double perovskite Ca2ScTaO6; r2SCAN+U+rVV10; density 5.52 g/cm³
Y6Bi5Te in C2/m, monoclinic; r2SCAN+rVV10; energy of formation -1.2 eV/atom
Na3ScF6 in R3; r2SCAN; hole self-trapping energy 2.01 eV; depth of the self-trapped hole's level 4.91 eV; hole hopping barrier 0.355 eV
Co32Ge8Si24B in Cm, monoclinic, no spin; r2SCAN; density 6.91 g/cm³; cohesive energy 4.90 eV/atom; states at Fermi level 0.465 per eV per atom
Ca3In2Cl8 in R-3m, rhombohedral; r2SCAN+rVV10; volume 32 Å³/atom
Tm3Mg2Pd3 in P63/mcm, hexagonal; r2SCAN (remark: 4f moments left out); net moment 0.0 μB/atom
MnSc16Ge15O56 in R-3m, rhombohedral; r2SCAN (remark: the magnetic order is undecided); net moment 0.0 μB/atom
Mo3Si4 in I4/mmm, dilute Cu solute; r2SCAN; heat of solution of Cu 1.14 eV; heat of solution of Cu at saturation 1.14 eV; change of volume by one atom of Cu -0.3 Å³; excess of the heat at saturation over that from the element 0.00 eV
Cu2PtGa in P4/mmm, (221) surface; r2SCAN; surface energy 1.4 J/m2
NiGaAlO4 in Imma, orthorhombic; r2SCAN; bulk modulus 220 GPa
Sr7Pa4ZrF44 in P1, triclinic; r2SCAN (remark: the magnetic order is undecided); net moment 0.0 μB/atom
Ta18AgGe11 in C2, monoclinic; r2SCAN; energy of formation -0.3 eV/atom
SrCaSn in Pnma, orthorhombic; optB86b-vdW; net moment 0.0 μB/atom
SrZrTe3(101) slab in Pnma, orthorhombic; r2SCAN+rVV10; surface energy 0.4 J/m2
Cu2GeTeS2 in Imm2, (010) surface; r2SCAN+rVV10; surface energy 0.6 J/m2
CuBe2GaTe4 in I-42m; r2SCAN+rVV10 (remark: no self-trapped carrier was found); hole self-trapping energy 0.00 eV
Sr2MgWO6 in C2/m; r2SCAN; energy of formation -3.0 eV/atom
BiSb2Se4 in Cmcm, neutral Bi vacancy, Bi-rich; r2SCAN+rVV10; defect formation energy -0.7 eV
NiBeP in Pnma, orthorhombic; r2SCAN; density 4.80 g/cm³; energy above competing phases 86 meV/atom; cohesive energy 4.31 eV/atom; states at Fermi level 0.41 per eV per atom
CeGa2Al2 in I4/mmm, (114) surface; r2SCAN; surface energy 0.9 J/m2
CaSnTe2 in R-3m; r2SCAN; energy of formation -1.0 eV/atom
HfSe2 in R-3m; an optimally tuned hybrid (PBE-based); tuned share of exact exchange at short range 31.2 %; spread of the Wannier function that it's tuned on 2.62 Å²
AuHf7O16 in P1, triclinic; r2SCAN; volume 11 Å³/atom
BiTa3O9 in P21/m, monoclinic; HSE06; calculated band gap 4.3 eV